First-principles data

[HSE] Cu4Ge (space group I4/m): theoretical VBM–CBM gap = 0.00 eV
[PET-OMat-S (machine-learned potential)] HfTa2N (space group P4/nmm), Mo substitutional on Hf (MoHf), on 1 of 8 sublattice sites: substitution energy E_sub = 2.47 eV
[r²SCAN] RbGeF2Cl (space group P2_1/m): cell parameter a = 5.562 angstrom
[r²SCAN] BaPt2AsSb (100) (space group P2_1/m), film thickness 9.4 Å: E_vac − EF = 3.73 eV
[DFT-LDA] TiS3 (space group P21/m), Pd substituting for Ti, 1 in 8 (remark: doubtful: it includes the strain energy of another functional's geometry): substitution energy E_sub = 4.54 eV
[vdW-DF2] Cs2TiP2 (space group Ibam), neutral vacant Cs site (VCs), pure-element reservoirs, 30-atom supercell (remark: doubtful: it includes the strain energy of another functional's geometry): formation energy = 1.47 eV
[GGA-PBEsol] Ru5Pt (space group P-6m2): density of states N(E) averaged over approximately EF ± 0.2 eV = 0.908 states/eV per atom, Hill-averaged shear modulus GH = 170.5 GPa, VRH-averaged elastic modulus E = 437.0 GPa, elastic tensor component C11 = 589.8 GPa, elastic tensor component C12 = 206.8 GPa, elastic tensor component C13 = 198.9 GPa
[HISS] TiWB2 (010) (space group Pmc2_1), film thickness 13.4 Å: theoretical VBM–CBM gap = 0.00 eV
[r2SCAN+rVV10] Co3Cu2 (10-11) (space group R-3m), film thickness 8.5 Å: E_vac − EF = 4.60 eV
[GGA-PBEsol] K3ScTa2O9 (space group P-3m1), W substitutional on Ta (WTa), with 25% tungsten: density of states N(E) averaged over approximately EF ± 0.4 eV = 0.479 states/eV per atom
[GGA-PBEsol] Ta3Sn (space group Pm-3n), Na substituting for Ta, 1 in 24: substitution energy E_sub = 2.27 eV
[MACE-MPA-0 (machine-learned potential)] Cd2Mg3ZnO6 (space group Cm): bulk elastic modulus = 100 GPa